Computed values

* a-HfO2-Ta2O5 (molar ratio 75.8:24.2): r²SCAN with HSE06's shift (remark: a learned potential made the glass) calculated optical band gap E_g from the Tauc plot 4.933 eV, index of refraction (n) for 633 nm light 2.122
* amorphous Hf89Zr11 oxide: r²SCAN with HSE06's shift (remark: a learned potential made the glass) calculated optical band gap E_g from the Tauc plot 5.348 eV, index of refraction (n) for 633 nm light 2.106
* a-Al2O3-SiO2-P2O5-Li2O (molar ratio 36.4:45:11.6:7): r²SCAN with HSE06's shift (remark: a learned potential made the glass) calculated optical band gap E_g from the Tauc plot 6.505 eV, index of refraction (n) for 633 nm light 1.564
* amorphous SrO-doped SiO2 (13 mol% SrO): r²SCAN with HSE06's shift (remark: a learned potential made the glass) calculated optical band gap E_g from the Tauc plot 6.821 eV, index of refraction (n) for 633 nm light 1.515
* a-Si0.6Al0.4O1.4N0.27: r²SCAN with HSE06's shift (remark: a learned potential made the glass) calculated optical band gap E_g from the Tauc plot 5.932 eV, index of refraction (n) for 633 nm light 1.626
* a-ZrO2-Al2O3-Nb2O5-SiO2 (molar ratio 78.7:6.7:5.6:9): r²SCAN with HSE06's shift (remark: a learned potential made the glass) calculated optical band gap E_g from the Tauc plot 4.640 eV, index of refraction (n) for 633 nm light 2.116
* a-Al0.73Si0.27O0.77N0.58: r²SCAN with HSE06's shift (remark: a learned potential made the glass) calculated optical band gap E_g from the Tauc plot 4.785 eV, index of refraction (n) for 633 nm light 1.839
* a-Al2O3-HfO2-SrO (molar ratio 37.9:55.2:6.9): r²SCAN with HSE06's shift (remark: a learned potential made the glass) calculated optical band gap E_g from the Tauc plot 5.673 eV, index of refraction (n) for 633 nm light 1.869
* a-SiO2-Al2O3-B2O3-P2O5 (molar ratio 70.1:14.3:11:4.5): r²SCAN with HSE06's shift (remark: a learned potential made the glass) calculated optical band gap E_g from the Tauc plot 7.019 eV, index of refraction (n) for 633 nm light 1.482
* a-Al2O3-GeO2-B2O3 (molar ratio 43:51.9:5.2): r²SCAN with HSE06's shift (remark: a learned potential made the glass) calculated optical band gap E_g from the Tauc plot 4.729 eV, index of refraction (n) for 633 nm light 1.704
* amorphous Ge8Si8Se75Te9: r²SCAN with HSE06's shift (remark: a learned potential made the glass; this method failed a lab check: Tauc gap, between like materials) calculated optical band gap E_g from the Tauc plot 1.440 eV
* amorphous Ta66Y21Al13 oxide: r²SCAN with HSE06's shift (remark: a learned potential made the glass) calculated optical band gap E_g from the Tauc plot 4.821 eV, index of refraction (n) for 633 nm light 2.039
* a-SiO2-Li2O-Al2O3-B2O3 (molar ratio 63:17.1:14.4:5.5): r²SCAN with HSE06's shift (remark: a learned potential made the glass) calculated optical band gap E_g from the Tauc plot 6.834 eV, index of refraction (n) for 633 nm light 1.516
* a-SiO2-HfO2-Ta2O5 (molar ratio 46.5:37.2:16.3): r²SCAN with HSE06's shift (remark: a learned potential made the glass) calculated optical band gap E_g from the Tauc plot 5.007 eV, index of refraction (n) for 633 nm light 1.854
* a-Al2O3-ZrO2-SiO2 (molar ratio 43.9:43.2:12.9): r²SCAN with HSE06's shift (remark: a learned potential made the glass) calculated optical band gap E_g from the Tauc plot 5.552 eV, index of refraction (n) for 633 nm light 1.834
* a-SnO2-SiO2-MgO (molar ratio 67:20:13): r²SCAN with HSE06's shift (remark: a learned potential made the glass) calculated optical band gap E_g from the Tauc plot 2.876 eV, index of refraction (n) for 633 nm light 1.898
* amorphous Al51Si21Li16Zn12 oxide: r²SCAN with HSE06's shift (remark: a learned potential made the glass) calculated optical band gap E_g from the Tauc plot 4.982 eV, index of refraction (n) for 633 nm light 1.628
* a-As10Te90: r²SCAN with HSE06's shift (remark: a learned potential made the glass; this method failed a lab check: Tauc gap, between like materials) calculated optical band gap E_g from the Tauc plot 0.561 eV
* amorphous Si80Al20 oxynitride with 73% N: r²SCAN with HSE06's shift (remark: a learned potential made the glass) calculated optical band gap E_g from the Tauc plot 4.900 eV, index of refraction (n) for 633 nm light 1.917
* a-Hf0.41Al0.39Si0.2O0.81N0.66: r²SCAN with HSE06's shift (remark: a learned potential made the glass) calculated optical band gap E_g from the Tauc plot 3.932 eV, index of refraction (n) for 633 nm light 2.117
* a-Si0.92B0.08O1.76N0.13: r²SCAN with HSE06's shift (remark: a learned potential made the glass) calculated optical band gap E_g from the Tauc plot 7.367 eV, index of refraction (n) for 633 nm light 1.488
* amorphous Al38Nb11Te51 oxide: r²SCAN with HSE06's shift (remark: a learned potential made the glass) calculated optical band gap E_g from the Tauc plot 3.808 eV, index of refraction (n) for 633 nm light 1.999
* a-Al2O3-B2O3-SiO2 (molar ratio 25.6:24.8:49.6): r²SCAN with HSE06's shift (remark: a learned potential made the glass) calculated optical band gap E_g from the Tauc plot 6.917 eV, index of refraction (n) for 633 nm light 1.521
* a-Si0.64Al0.36O0.87N0.63: r²SCAN with HSE06's shift (remark: a learned potential made the glass) calculated optical band gap E_g from the Tauc plot 5.429 eV, index of refraction (n) for 633 nm light 1.779